First-principles data

1. amorphous InGaZnO4 with a low mass density of 4.75 g cm⁻³, In atom (bonded to 6 O; 3.32 Å from the defect) at interstitial H (charge -1; as H on metal; nearest metals In at 1.9 Å, Zn at 1.9 Å, In at 2.3 Å, Ga at 3.1 Å and In at 3.3 Å): HSE06 on r2SCAN geometries (remark: such values missed their lab check, which had only other elements; a learned potential made the glass; usually not the lowest form at this charge; includes a lasting rearrangement of the glass) ¹¹⁵In quadrupole coupling C_Q (eQV_zz/h) -143 MHz
2. amorphous In-Ga-Zn-O (In:Ga:Zn = 2:1:1), In atom (bonded to 6 O; to 5 O without the defect; 2.57 Å from the defect) at interstitial H (charge +1; as a hydroxyl; nearest metals Zn at 2.4 Å, In at 2.6 Å, Zn at 2.6 Å, Ga at 2.7 Å and In at 2.8 Å): HSE06 on r2SCAN geometries (remark: such values missed their lab check, which had only other elements; a learned potential made the glass; includes a lasting rearrangement of the glass; the sign means little, as η is near 1) ¹¹⁵In quadrupole coupling C_Q (eQV_zz/h) 156 MHz
3. amorphous In-Ga-Zn-O (In:Ga:Zn = 10:1:1), In atom (bonded to 6 O at 2.13 to 2.22 Å), no defects, quench #3: HSE06 on r2SCAN geometries (remark: such values missed their lab check, which had only other elements; a learned potential made the glass) ¹¹⁵In quadrupole coupling C_Q (eQV_zz/h) 150 MHz
4. amorphous indium gallium oxide with an atomic In:Ga ratio of 1:1, In atom (neighbours O at 2.00, 2.05 and 2.14 Å; H at 1.71 Å; nearest metal In at 3.19 Å; 1.71 Å from the defect) at interstitial H (charge -1; as H on metal; nearest metals In at 1.7 Å, In at 2.0 Å, Ga at 3.2 Å, Ga at 3.5 Å and In at 3.5 Å): HSE06 on r2SCAN geometries (remark: such values missed their lab check, which had only other elements; a learned potential made the glass; usually not the lowest form at this charge; includes a lasting rearrangement of the glass) ¹¹⁵In quadrupole coupling C_Q (eQV_zz/h) 424 MHz, asymmetry parameter of the nuclear quadrupole interaction 0.67
5. amorphous indium zinc oxide with an atomic In:Zn ratio of 1:1, In atom (with a share of the trapped electrons; neighbours O at 2.13, 2.20, 2.25 and 2.26 Å; nearest metal In at 2.97 Å; 1.69 Å from the defect) at an O vacancy (charge 0; the missing O was bonded to 2 In and 1 Zn; nearest metals In at 1.7 Å, Zn at 1.7 Å, In at 1.8 Å, Zn at 3.4 Å and Zn at 3.5 Å): r²SCAN (remark: such values missed their lab check, which had only other elements; a learned potential made the glass) ¹¹⁵In quadrupole coupling C_Q (eQV_zz/h) -178 MHz, asymmetry parameter of the nuclear quadrupole interaction 0.39
6. amorphous In-Ga-Zn-O (In:Ga:Zn = 3:1:2), In atom (neighbours O at 2.05, 2.22, 2.33, 2.44 and 2.63 Å; H at 1.70 Å; nearest metal Zn at 3.05 Å; 1.7 Å from the defect) at interstitial H (charge -1; as H on metal; nearest metals In at 1.7 Å, Ga at 1.9 Å, Zn at 2.9 Å, Ga at 3.0 Å and Ga at 3.2 Å): LAK on r2SCAN geometries (remark: such values missed their lab check, which had only other elements; a learned potential made the glass; usually not the lowest form at this charge) ¹¹⁵In quadrupole coupling C_Q (eQV_zz/h) -571 MHz, asymmetry parameter of the nuclear quadrupole interaction 0.28
7. amorphous In-Ga-Zn-O (In:Ga:Zn = 4:1:1), In atom (with a share of the trapped electrons; neighbours O at 2.21, 2.28, 2.32, 2.33 and 2.36 Å; nearest metal Ga at 3.23 Å; 1.97 Å from the defect) at an O vacancy (charge 0; the missing O was bonded to 3 In and 1 Zn; nearest metals In at 1.9 Å, In at 2.0 Å, In at 2.4 Å, Zn at 2.7 Å and Ga at 3.6 Å): r²SCAN (remark: such values missed their lab check, which had only other elements; a learned potential made the glass; it may ionize in a larger cell; the sign means little, as η is near 1) ¹¹⁵In quadrupole coupling C_Q (eQV_zz/h) -105 MHz, asymmetry parameter of the nuclear quadrupole interaction 0.98
8. amorphous In-Ga-Zn-O (In:Ga:Zn = 2:3:1), In atom (with a share of the trapped electrons; neighbours O at 2.10, 2.14, 2.25 and 2.41 Å; nearest metal Ga at 2.60 Å; 4.86 Å from the defect) at interstitial H (charge -1; as a hydroxyl; nearest metals Ga at 2.5 Å, In at 2.5 Å, Ga at 2.6 Å, Ga at 3.0 Å and Ga at 3.0 Å): HSE06 on r2SCAN geometries (remark: such values missed their lab check, which had only other elements; a learned potential made the glass; it may ionize in a larger cell; metals trap two of the electrons, and in HSE06 such forms are almost never as stable as charge +1) ¹¹⁵In quadrupole coupling C_Q (eQV_zz/h) -348 MHz, asymmetry parameter of the nuclear quadrupole interaction 0.06
9. amorphous In-Ga-Zn-O (In:Ga:Zn = 3:1:1), In atom (bonded to 5 O; 3.76 Å from the defect) at an O vacancy holding two H (charge 0; as two H on metals; the missing O was bonded to 3 In; nearest metals In at 2.0 Å, In at 2.2 Å, In at 2.5 Å, Zn at 2.6 Å and In at 3.6 Å): HSE06 on r2SCAN geometries (remark: such values missed their lab check, which had only other elements; a learned potential made the glass) ¹¹⁵In quadrupole coupling C_Q (eQV_zz/h) 106 MHz
10. amorphous In-Ga-Zn-O (In:Ga:Zn = 2:2:1), In atom (bonded to 5 O at 2.05 to 2.37 Å), no defects, quench #2: r2SCAN with semicore states (remark: such values missed their lab check, which had only other elements; a learned potential made the glass) ¹¹⁵In quadrupole coupling C_Q (eQV_zz/h) 310 MHz
11. amorphous In-Ga-Zn-O (In:Ga:Zn = 4:2:3), In atom (bonded to 5 O at 2.09 to 2.24 Å), no defects, quench #5: r2SCAN with semicore states (remark: such values missed their lab check, which had only other elements; a learned potential made the glass) ¹¹⁵In quadrupole coupling C_Q (eQV_zz/h) 191 MHz
12. amorphous In-Ga-Zn-O (In:Ga:Zn = 2:1:2), In atom (bonded to 5 O at 2.05 to 2.29 Å), no defects, quench #1: r2SCAN with semicore states (remark: such values missed their lab check, which had only other elements; a learned potential made the glass) ¹¹⁵In quadrupole coupling C_Q (eQV_zz/h) -176 MHz